SnZnBa in No. 194, (11-20)-oriented surface, 7.0-Å-thick slab
functional: GAM
remark: doubtful: it includes the strain energy of another functional's geometry
surface energy: 0.51 J/m2

HfZr3Ti2Ni2 in I4mm
functional: r²SCAN
volume: 18.0 Å³/atom

CoRu3Ca2Ge4 in No. 115
functional: r²SCAN
lattice constant a: 4.164 Å
lattice constant c: 10.13 Å

Ag4Sn in I4/m, (101) surface, 7.1 Å film
functional: HSE06
density of states within about 0.2 eV of the Fermi level: 0.329 states/eV per atom

Ru5TiSi4 in No. 123
functional: r²SCAN
volume: 12.8 Å³/atom

Zr5ScN6 in No. 12, point defect Sn_Zr (site 3 of 3), site fraction 1/15
functional: r²SCAN
lattice constant a: 5.611 Å
lattice constant b: 9.715 Å
lattice constant c: 5.598 Å
mean distance from the doped site to its 6 nearest neighbours: 2.250 Å
change in volume per atom: 0.433 %

Sn4HfS9Se, neutral point defect V_S (site 2 of 9) in a sheet, calculated in a cell of 30 atoms
functional: HSE06
calculated widest gap near the Fermi level: 0.952 eV
calculated gap between filled and empty levels: 0.952 eV

In2Zn2PNO2 in No. 6
functional: SevenNet-l3i5 (machine-learned potential)
bulk modulus: 91 GPa